Calculated properties

* the aqueous cleavage of the Si-N bond of SiH(NH2)2-NHSiH3 (a cluster model of hydrogen-rich nitride or polysilazane) by F⁻, 3 further explicit waters, etchant at 1 mol/L, associative path: r2SCAN-D4/SMD//B3LYP-D4 (remark: this method missed its lab check; the change with temperature is unreliable; ωB97M-V's Si-N barriers are far below those from measured etch rates) log10 of the reaction rate per bond in 1/s from the Eyring equation at 80 °C with 1 M etchant 2.2
* the reaction SiCl2(CH3)2* → SiCl(CH3)2* + Cl* on Ru(0001): harmonic transition-state theory on RPBE//rev-vdW-DF2 (remark: the reactant is unbound in this method, so this means little) log10 of the forward rate constant in s⁻¹ at 200 °C 4.9, log10 of the forward rate constant in s⁻¹ at 300 °C 6.2, log10 of the forward rate constant in s⁻¹ at 400 °C 7.1